First-principles data

compound & symmetry & system & theory & result \\
\hline
YZr2Ge4 & Immm, no. 71 & - & r2SCAN & density of states within about 0.2 eV of the Fermi level 0.367 states/eV per atom \\
silane & C2/c, no. 15 & under an applied pressure of 6 GPa & r2SCAN+D3(BJ) & onset of strong absorption (10 per μm) 6.485 eV; reflectance at 589 nm 9.940 %; refractive index at 589 nm 1.921; extinction coefficient at 589 nm 0.000; refractive index at 193 nm 2.788; extinction coefficient at 193 nm 0.126 \\